{"formula": "SiCl₄ on an amorphous HfO₂ film surface with [OH] = 6.7 nm⁻²", "case": "molecularly adsorbed at 0.84 per nm²", "xc": "r2SCAN+rVV10", "remark": "one small patch, and a learned potential made the glass; at best metastable, as a reacted form is lower in r2SCAN+rVV10", "q_ads (Bader, net) [e]": 0.06, "adsorbate-induced shift of the vacuum level [eV]": 1.39}
{"formula": "a-InGaZnO₄ obtained at a quenching rate of 3 K ps⁻¹", "case": "O atom (bonded to 1 In, 2 Ga and 1 Zn; 2.84 Å from the defect) at an O vacancy holding two H (charge +2; as one H on metal and a hydroxyl; the missing O was bonded to 2 In, 1 Ga and 1 Zn; nearest metals Ga at 1.9 Å, Zn at 2.1 Å, In at 2.3 Å, In at 2.5 Å and Zn at 3.3 Å)", "xc": "r²SCAN", "remark": "not checked against measurements; a learned potential made the glass; without the cell's charged background, about 0.2 eV higher per unit of positive charge; with the core hole its sign may differ", "initial-state contribution to the O 1s binding energy shift from the average over O atoms in the defect-free film [eV]": 0.85, "O 1s binding energy shift without final-state effects, relative to the same atom in the absence of the defect [eV]": 0.20}
{"formula": "H–Si(100)(2×1) with one Si–H bond per dimer atom", "case": "Zn atom (in CH3Zn; bonded to C, and to Si of the surface) of reacted ZnMe2 (split into CH3Zn (on Si) and CH3 (on Si)), adsorption density 0.85 nm⁻²", "xc": "PBEsol ΔSCF on r2SCAN+rVV10 geometries", "remark": "its lab check passed, but had no case like this; its calibration, in a metal, may not carry over; other products may be lower", "E_B(Zn 2p3/2) (adsorbate-free surface E_vac = 0, calibrated to one experimental line) [eV]": 1027.20}
{"formula": "a-SiO₂ (4.1 F/nm²)", "case": "etch step (*O)2SiF2 + H(g) → (*O)SiHF2 + *O• (H• breaking the Si-O back bond, from the Si side), before its 1.60 Å bond breaks, one Si at the site has bonded neighbors F at 1.56, 1.58 Å and O at 1.60, 1.61 Å, simulation cell area 1.45 nm²", "xc": "r2SCAN+rVV10", "remark": "not checked against measurements; one patch of a glass that a learned potential made; one site of one small amorphous model; the surface is metastable, as it has a lower form", "adsorption energy E_ads before reaction (negative = exothermic) [eV]": -0.05, "ΔE (separated reactants → product) [eV]": 1.84}